Simulation summary

crystal & symmetry & case & functional & remark & result \\
\hline
Ag$_2$HPO$_4$ & P3$_1$12 & substitutional lithium on the silver site (5-fold site), 1 out of 6 & HISS & - & calculated width of the largest electronic gap close to E$_F$ 3.894 eV; calculated E$_{LUMO}$ − E$_{HOMO}$ 3.894 eV \\
beta-CuB4O7 & - & Al_B (site 2 of 2), 1-in-16 replacement & r2SCAN & - & lattice parameter a 10.97 Å; b lattice parameter 6.532 Å; c lattice constant 5.131 Å; mean dopant–neighbour distance over the 4 closest atoms 1.702 Å; volume change per atom 2.903 % \\
KTlCl$_2$ & R3m & substitutional europium on the potassium site, 1 out of 7 & HSE06 & doubtful: it includes the strain energy of another functional's geometry & substitutional energy -0.7 eV \\
La$_2$AgGa$_2$ & C2/m & neutral vacancy on the gallium sublattice (9-fold site), supercell size: 30 atoms, reference: pure elements & SevenNet-0 (machine-learned potential) & - & formation energy E$_f$ 1.6 eV \\
ilmenite-type ZnTiO$_3$ & - & substitutional ruthenium on the zinc site, 1 out of 8 & HSE06 & - & lattice parameter a 5.077 Å; c lattice constant 13.85 Å; mean dopant–neighbour distance over the 6 closest atoms 2.104 Å; volume change per atom -0.058 % \\
EuPdGe$_3$ (100) & I4mm & 6.6 Å thick layer & HSE06 & - & electronic DOS in a window of about ±0.2 eV centered on the Fermi energy 0.350 states/eV per atom; spin polarization near the Fermi level 4.25 %; maximum site-projected spin moment 6.963 Bohr magnetons \\
NiCuAl$_2$ & Fm-3m & substitutional lithium on the copper site, 1 out of 8 & PBEsol & - & electronic DOS in a window of about ±0.4 eV centered on the Fermi energy 0.235 states/eV per atom \\
ordered Sn$_{0.5}$Ge$_{0.5}$Se$_{0.5}$Te$_{0.5}$ & P3m1 & substitutional iodine on the selenium site (site 2 of 3), 1 out of 9 & r2SCAN & - & calculated width of the largest electronic gap close to E$_F$ 0.304 eV; calculated E$_{LUMO}$ − E$_{HOMO}$ 0.000 eV \\
KH2CoPO5 & Pmn21 & neutral K vacancy, 40-atom cell & r2SCAN & - & total spin moment per cell 13 Bohr magnetons; maximum site-projected spin moment 2.796 Bohr magnetons \\
FeCo$_2$Pd$_2$Pt & Cm & - & PBEsol & - & average distance from Pd to its 12 nearest neighbors 2.679 Å; average distance from Pt to its 12 nearest neighbors 2.669 Å \\
W$_2$RuIr$_4$Cu & P3m1 & - & HSE06 & doubtful: it includes the strain energy of another functional's geometry & E$_f$ -0.1 eV atom⁻¹ \\
Ni2SnSb & P-6m2 & neutral Sn vacancy, 32-atom cell & mBEEF & - & electronic DOS in a window of about ±0.4 eV centered on the Fermi energy 0.508 states/eV per atom \\